Within DFT-HSE06, the neutral Hf vacancy in HfNb2VC4 (space group I4/mmm, no. 139) (vs. pure elements, 32 atoms/cell) (remark: doubtful: it includes the strain energy of another functional's geometry) is found to have an E_form of 6.48 eV.

A neutral Sn-on-Co antisite in CoZnSnO4 (space group Imma, no. 74) (vs. pure elements, 28 atoms/cell) was studied in DFT (LDA) (remark: doubtful: it includes the strain energy of another functional's geometry), where its E_form equals -0.12 eV.

A neutral Y-on-Ga antisite in YSc2GaN4 (space group Pm, no. 6) (vs. pure elements, 32 atoms/cell) was studied in DFT (LDA) (remark: doubtful: it includes the strain energy of another functional's geometry), where its E_form equals -3.17 eV.

Within DFT-PBEsol, a neutral Si-on-Ge antisite in SrRhGe2Si (space group I4mm, no. 107) (vs. pure elements, 25 atoms/cell) is found to have an E_form of -0.06 eV.

The neutral Ru vacancy (site 2 of 2) in PbSnRu2O6 (space group R3, no. 146) (vs. pure elements, 30 atoms/cell) was studied in DFT-PBEsol (remark: doubtful: it relaxed to a cell whose proportions differ from the given one's by over 8%), where its E_form equals -0.57 eV.

A neutral Sr vacancy in SrIrZnGa (space group R3m) (32-atom cell, from the pure elements) was studied in r2SCAN+rVV10, where its E_form equals 3.08 eV.

Within DFT-r2SCAN, the neutral Pd vacancy in ScPdCu (space group Cmcm, no. 63) (vs. pure elements, 36 atoms/cell) is found to have an E_form of 2.28 eV.

A neutral Hf-on-Zr antisite in ordered Hf0.5Zr0.5Ge (space group R-3m, no. 166) (vs. pure elements, 28 atoms/cell) was studied in PET-OMat-S (machine-learned potential), where its E_form equals 0.33 eV.

The neutral Ne interstitial in hcp barium (vs. pure elements, 36 atoms/cell) was studied in PET-OMAD-S (machine-learned potential), where its E_form equals 0.84 eV.

Within DFT-r2SCAN, a neutral Cu vacancy (site 3 of 5) in AuCu5Sn5Bi (space group P1) (24-atom cell, from the pure elements) is found to have an E_form of 0.23 eV.

The neutral O vacancy (next to 1 Ge and 2 Si) in ordered Si0.5Ge0.5O2 (space group Cmmm, no. 65) (vs. pure elements, 24 atoms/cell) was studied in WC (remark: doubtful: it includes the strain energy of another functional's geometry), where its E_form equals 4.69 eV.

A neutral La vacancy in LaRhSn3 (space group I4mm) (25-atom cell, from the pure elements) was studied in GAM (remark: doubtful: it includes the strain energy of another functional's geometry), where its E_form equals 2.71 eV.

The neutral Nb vacancy (site 2 of 4) in Nb4WCr3N4 (space group P4mm, no. 99) (vs. pure elements, 48 atoms/cell) was studied in DFT-HSE06 (remark: doubtful: it includes the strain energy of another functional's geometry), where its E_form equals 4.36 eV.

Within SevenNet-0+D3(BJ) (machine-learned potential), the neutral N interstitial in lithium hexafluorohafnate (space group P-31m, no. 162) (vs. pure elements, 27 atoms/cell) is found to have an E_form of 6.23 eV.

The neutral Zn vacancy (site 3 of 4) in ordered Cd0.5Zn0.5O (space group Cm, no. 8) (vs. pure elements, 32 atoms/cell) was studied in DFT-PBEsol, where its E_form equals 5.22 eV.

Within BEEF-vdW, the neutral Ta vacancy in TiTaMo2 (space group P4/mmm, no. 123) (vs. pure elements, 32 atoms/cell) (remark: doubtful: it includes the strain energy of another functional's geometry) is found to have an E_form of 3.48 eV.